DFT results

| crystal | system | functional | remark | result |
|---|---|---|---|---|
| fluorinated bixbyite In2O3(111), with 3.4 bridging F per nm², after replacing 1.7 O per nm² by 2 F each | reaction O(surface) + 2 HF(g) → 2 F(surface) + H2O(g), 1.78 nm² cell | rev-vdW-DF2//r2SCAN+rVV10 | not checked against measurements | mean energy change of the reaction on going from zero to this coverage -1.19 eV; mean reaction energy between 1.1 nm⁻² and this coverage -1.26 eV |
| initially pristine α-quartz SiO₂(0001) siloxane surface in which 2.8 oxygen atoms per nm² have each been exchanged for 2 Cl | reaction O(surface) + 2 HCl(g) → 2 Cl(surface) + H2O(g), 1.44 nm² supercell | RPA@PBEsol//r2SCAN+rVV10 | not checked against measurements; a rebuilt layer, which a real surface needn't reach | mean energy change of the reaction on going from zero to this coverage 0.36 eV |
| initially bare Si0.5Ge0.5(100), with buckled dimers (p(2×2)), after adsorbing 16.3 F per nm² | reaction 1/2 F2(g) → F(surface), 1.23 nm² cell | r2SCAN+rVV10 | this method missed its lab check on metals; a rebuilt layer, which a real surface needn't reach; one random arrangement of the alloy | mean energy change of the reaction on going from zero to this coverage -4.36 eV; mean reaction energy between 13.1 nm⁻² and this coverage -4.19 eV |
| initially bare Cu(110), after adsorbing 16.7 Br per nm² | reaction 1/2 Br2(g) → Br(surface), 0.72 nm² cell | rev-vdW-DF2//r2SCAN+rVV10 | r2SCAN+rVV10 missed its lab check; a rebuilt layer, which a real surface needn't reach | mean energy change of the reaction on going from zero to this coverage -1.25 eV; mean reaction energy between 11.2 nm⁻² and this coverage -0.78 eV |
| initially bare amorphous InGaZnO4, after replacing 6.0 O per nm² by S | reaction O(surface) + H2S(g) → S(surface) + H2O(g), 1.16 nm² cell | HSE06//r2SCAN+rVV10 | not checked against measurements; a rebuilt layer, which a real surface needn't reach; one patch of a glass that a learned potential made | mean energy change of the reaction on going from zero to this coverage -1.10 eV; mean reaction energy between 3.4 nm⁻² and this coverage -0.89 eV |
| β-Si₃N₄(0001) with 6.0 OH and 6.0 NH per nm², after Cl-for-OH exchange at 0.7 per nm² | reaction OH(surface) + HCl(g) → Cl(surface) + H2O(g), 1.50 nm² supercell | RPBE//r2SCAN+rVV10 | not checked against measurements; the starting surface has a lower form | mean energy change of the reaction on going from zero to this coverage 0.29 eV |
| S-covered RuAl(110) at a coverage of 12.0 S atoms/nm², starting from the clean surface | reaction H2S(g) → S(surface) + H2(g), 1.00 nm² supercell | RPBE//r2SCAN+rVV10 | r2SCAN+rVV10 missed its lab check; a rebuilt layer, which a real surface needn't reach; r2SCAN+rVV10's magnetism here may be an artefact | mean energy change of the reaction on going from zero to this coverage -0.91 eV |
| bare Mo(100) following fluorine adsorption, 5.1 × 10¹⁴ cm⁻² F added | reaction F(g) → F(surface), 0.79 nm² supercell | rev-vdW-DF2//r2SCAN+rVV10 | r2SCAN+rVV10 missed its lab check; r2SCAN+rVV10's magnetism here may be an artefact | mean energy change of the reaction on going from zero to this coverage -5.51 eV |